Computed values

- the gas-phase dissociation GaMe2(SiMe3)⁻ → GaMe2⁻ + SiMe3: ωB97M-V//ωB97X-D3(BJ) (remark: not checked against measurements) dissociation energy D_0 2.16 eV
- Ba-doped antipolar orthorhombic Pbca HfO₂ with 3.12% Ba on the cation sites and 1.56% charge-compensating O vacancies on the O sites, clamped to the polar phase's (111) plane at +3% biaxial strain, in its own lowest orientation, one quasi-random Hf31BaO63 cell: r²SCAN+rVV10 effective coordination number of Ba 7.7, average bond length of Ba 2.643 Å, effective coordination number of Hf 6.6, average bond length of Hf 2.145 Å, effective coordination number of O 3.3, average bond length of O 2.145 Å
- dissociation of adsorbed PF₃ into adsorbed PF₂ and an adsorbed F atom on Si-terminated MnP-type RhSi(011) (axes b < a < c): harmonic transition-state theory on r²SCAN+rVV10//rev-vdW-DF2 (remark: the same calculation in rev-vdW-DF2 missed its lab check on barriers) log10 of the forward rate coefficient in s⁻¹ at 200 °C 6.6, log10 of the forward rate coefficient in s⁻¹ at 300 °C 7.6, log10 of the forward rate coefficient in s⁻¹ at 400 °C 8.3, log10 of the reverse rate coefficient in s⁻¹ per surface site at 300 °C, for unit coverages of the reacting species 0.1, log10 of the reactive sticking coefficient at 300 °C 0.0
- gaseous AsClBr, name: bromochloroarsenic: binary-encounter-Bethe (BEB) theory on Hartree-Fock orbitals with an ωB97M-V threshold (remark: not checked against measurements) total electron impact ionisation cross-section at 70 eV 10.7 Å², total electron impact ionisation cross-section at 100 eV 10.0 Å², total electron impact ionisation cross-section at 200 eV 7.49 Å², total electron impact ionisation cross-section at 500 eV 4.19 Å², total electron impact ionisation cross-section at 1000 eV 2.49 Å²
- a shorted capacitor of wurtzite Zn0.67Mg0.33O (0001) between Ir(111) electrodes, 8 cation planes thick, ordered alloy with zigzag chains of the rarer cation, fcc Ir strained to fit the film, abrupt single-domain model: PBEsol with a finer k-mesh on r²SCAN+rVV10 geometries (remark: the same calculation in HSE06 missed its lab check; a band edge is near the Fermi level in r2SCAN+rVV10, so carriers may spill into the film) Φn (P pointing away from the interface) -0.24 eV, conduction-band offset from the electrode Fermi level (P toward the interface) 0.63 eV, p-type SBH (polarization away from the interface) 1.85 eV, φBp at the interface where P points from the film into the electrode 0.98 eV
- glassy SiO_x at x = 1.75 (Si₄₀O₇₀ structural model), one H2 molecule, at one cell's lowest site, centred 3.08 Å from the nearest atom of the undisturbed glass, closest contact H to O 2.73 Å: r²SCAN+rVV10 (remark: not checked against measurements; the glass is a bond-switching model) E_sol (vs. free gas, < 0 if bound) -0.13 eV, zero-point energy (ZPE) contribution to the energy of solution 0.05 eV
- reaction ZrI₄(g) + e⁻ → ZrI₃⁺(g) + I(g) + 2e⁻: CCSD(T)//ωB97X-D3(BJ) (remark: not checked against measurements; includes a large, rough spin-orbit shift) thermodynamic threshold energy at 0 K 10.74 eV
- gaseous Al2Me6, name: trimethylaluminium dimer: B2GP-PLYP-D3(BJ)//ωB97X-D3(BJ) (remark: not checked against measurements) adiabatic electron affinity (rearranged anion) 0.41 eV, anion VDE (rearranged anion structure) 2.59 eV
- fcc Cu Σ27(115)[11̄0] symmetric tilt grain boundary with a solute S atom, one solute atom per 1.00 nm²: DFT (PBEsol) (remark: the same calculation in r2SCAN missed its lab check) min E_seg vs. substitutional solute in bulk Cu (E_seg < 0: segregation favored) -0.33 eV
- atomic O adsorbed on Ru(0001) precovered with 2.5 acac per nm², 1.59 nm² cell, acac: acetylacetonate: RPBE//rev-vdW-DF2 (remark: the same calculation in rev-vdW-DF2 missed its lab check on clean surfaces; the clean surface's cell may differ in width) change in adsorption energy relative to the clean surface (positive = weaker binding) -0.13 eV
- amorphous SiO₂ with 4.1 OH groups per square nanometer, reaction O-H* + SiMe3(NC4H8) → O-SiMe3* + pyrrolidine (first ligand exchange), 1.45 nm² cell: RPBE//r²SCAN+rVV10 (remark: not checked against measurements; one patch of a glass that a learned potential made) E_ads of the unreacted molecule (negative = bound) -0.14 eV, reaction energy with both reactants and products at infinite separation -0.58 eV, reaction energy excluding product desorption (separated reactants to adsorbed products) -0.80 eV, energy required to desorb the gaseous product 0.22 eV
- Al₃Hf (I4/mmm, No. 139), Hf_Al defect, site of multiplicity 2 and symmetry 4/mmm, D022 structure: r²SCAN + dilute-defect thermodynamics with r²SCAN vibrations (remark: not checked against measurements) base-10 logarithm of the equilibrium number of defects per lattice site at 400 °C in the stoichiometric compound -8.1, log10 ceq (per lattice site) at 400 °C, Al-rich by 0.2 at.% -21.1, log10 ceq (per lattice site) at 400 °C, Hf-rich by 0.2 at.% -2.7
- a-ZrO₂/a-Al₂O₃ interface with a nearby oxygen vacancy, 0.5 Å into the amorphous Al2O3 from interface 2, at a site bonded to 2 Al + 1 Zr, Fermi level at the VBM of amorphous ZrO2, against O2 molecules: hybrid DFT (HSE06) (remark: one site in one model; not checked against measurements) formation energy of the defect with charge q = +1 2.36 eV, formation energy of the defect with charge q = 0 5.48 eV
- α-Al₂O₃, Tc_Al defect, charge -2, atom: O with 3 Al at 1.77 to 1.89 Å and 1 Tc at 2.15 Å, 2.1 Å from the defect: PBEsol ΔSCF on r²SCAN geometries (remark: such values missed their lab check) O 1s core-level shift relative to the perfect crystal -1.55 eV
- EtOH adsorbed on bare TiN(111), ending in Ti, coverage 1.08 per nm², intact: vdW-DF2 (remark: the same calculation in r2SCAN+rVV10 missed its lab check; at best metastable, as a reacted form is lower in r2SCAN+rVV10) E_ads (negative for stable adsorption) -0.93 eV
- a-InGaZnO₄, Zn atom (bonded to 4 O; 3.77 Å from the defect) at an O vacancy (charge 0; the missing O was bonded to 1 In and 2 Zn; nearest metals Zn at 1.9 Å, In at 1.9 Å, Zn at 2.3 Å, Ga at 2.8 Å and Ga at 3.0 Å): DFT (r2SCAN) (remark: such values missed their lab check; a learned potential made the glass) ⁶⁷Zn C_Q -15.6 MHz, quadrupole asymmetry parameter η 0.62
- gaseous Ti(MeCp)Br3⁻, doublet, anion of: tribromo(methylcyclopentadienyl)titanium: ωB97X-D3(BJ) Hirshfeld charge q(Ti) 0.22 e, Hirshfeld charge on the MeCp ligand -0.22 e, lowest net atomic charge on Br from Hirshfeld population analysis -0.35 e, most positive Br net atomic charge by Hirshfeld partitioning -0.33 e, integrated spin density on the Ti atom (Hirshfeld partitioning) 0.86, Hirshfeld-partitioned spin population of the methylcyclopentadienide ligand 0.04
- a-InGaZnO (In:Ga:Zn = 4:2:3), Zn atom (neighbours O at 1.98, 2.01, 2.03 and 2.05 Å; nearest metal Zn at 3.14 Å; 2.38 Å from the defect) at interstitial H (charge +1; as a hydroxyl; nearest metals Zn at 2.3 Å, Zn at 2.4 Å, Zn at 2.4 Å, In at 2.5 Å and Ga at 3.0 Å): DFT (r2SCAN) (remark: such values missed their lab check; a learned potential made the glass) ⁶⁷Zn C_Q -13.6 MHz, quadrupole asymmetry parameter η 0.48
- Zr replacing Ni at the Σ9 (221) symmetric tilt boundary about [11̄0] in CsCl-type NiAl, substituting for Ni 1.3 Å from the boundary plane, one solute atom per 0.74 nm²: DFT (r2SCAN) (remark: not checked against measurements; a lower, rearranged form isn't counted) segregation energy E_seg (zero: solute substituting in bulk NiAl, negative: bound) -0.58 eV
- otherwise bare Si(001)-2×1 with one As atom in the nearest like top site that isn't bonded to the site, reaction Cl* + H* → HCl(g) (recombinative desorption) at the two atoms of one dimer (Si-Cl and Si-H), 2.36 nm² cell: RPBE//r²SCAN+rVV10 (remark: r2SCAN+rVV10 missed its lab check on barriers; the saddle may be that of another motion) ΔE‡ 2.51 eV, energy barrier of the reverse surface reaction, from adsorbed products -0.01 eV, max(Ej − Ei) over all states i and later states j of the reaction path, including the desorbed state 2.52 eV
- diamond cubic Si, In_Si-As_Si, charge 0, atom: As with 3 Si at 2.39 Å and 1 In at 2.62 Å, part of the defect: r²SCAN ΔSCF (remark: such values missed their lab check; one k-point can split like atoms by about 0.3 eV) As 3d BE shift referenced to the arsenic-on-silicon defect with charge +1 -0.78 eV, initial-state As 3d binding-energy shift with respect to the As_Si defect with charge +1 -0.80 eV, core-hole screening contribution to the As 3d binding-energy shift with respect to substitutional As_Si with charge +1 0.02 eV
- beta-Si₃N₄ (P6₃/m, No. 176), As_N defect, charge +1, spin 1/2, on the N site with 3 Si at a mean 1.73 Å, about C3h symmetry, nucleus: Si with 4 N at 1.73 to 1.77 Å, 3.38 Å from the atom with the most spin, mean of 6 alike: DD-PBE0 on HSE06 geometries (remark: this charge is never the stable one; the isotropic part lacks core polarization) ²⁹Si isotropic hf coupling (Axx + Ayy + Azz)/3 2.54 MHz, anisotropic ²⁹Si hyperfine constant b (A∥ = a + 2b) -0.47 MHz
- gas-phase reaction OCHNCO → NCHO + CO: RPBE//PBE0-D3(BJ) (remark: not checked against measurements) ΔH_298K of reaction 363.3 kJ/mol
- P substituting for Te in free-standing monolayer GaTe: r²SCAN+rVV10 (remark: a lower bound, as the guest's own compounds aren't counted; not checked against measurements) formation energy for q = 0, Ga-rich, with μ_P set by black P 0.41 eV, formation energy for q = 0, Te-rich, with μ_P set by black P 1.13 eV